DFT results

HSE06 predicts that chalcopyrite BeSiAs$_{2}$ in I-42d has a formation energy per atom of -0.3 eV per atom.

PBE gives CaLuPd in P-62m a formation energy per atom of -0.5 eV per atom.

r2SCAN+U gives LiNi2CrO4 in I4/mmm a formation energy per atom of -1.8 eV per atom.

r2SCAN gives TbZnAsO in P4/nmm a formation energy per atom of -2.1 eV per atom.

HSE06 gives YHfTaO$_{6}$ in P2$_{1}$/c a formation energy per atom of -3.4 eV per atom.

r2SCAN+rVV10 gives KSiPTe in Cc a formation energy per atom of -0.5 eV per atom.

r2SCAN predicts that La$_{3}$MgON$_{3}$ in R3m has a formation energy per atom of -1.8 eV per atom.

r2SCAN gives CdZn(SCN)$_{4}$ in P1 a formation energy per atom of 0.0 eV per atom.

r2SCAN gives Tl$_{4}$SiO$_{4}$ in P4$_{2}$/n a formation energy per atom of -1.5 eV per atom.

optB88-vdW predicts that Bi$_{2}$TeCl in R-3m has a formation energy per atom of -0.5 eV per atom.

r2SCAN predicts that ThGe$_{2}$O$_{6}$ in R32 has a formation energy per atom of -2.4 eV per atom.

r2SCAN predicts that Nb$_{2}$W in I4/mmm has a formation energy per atom of 0.0 eV per atom.

r2SCAN predicts that LaCo2Ge2 in I4/mmm has a formation energy per atom of -0.5 eV per atom.

r2SCAN predicts that LaMgSiB$_{3}$ in P4/mmm has a formation energy per atom of -0.6 eV per atom.

r2SCAN+rVV10 predicts that CaGaSnH in P3m1 has a formation energy per atom of -0.5 eV per atom.

r2SCAN+rVV10 predicts that KInSe$_{2}$ in I-42d has a formation energy per atom of -1.1 eV per atom.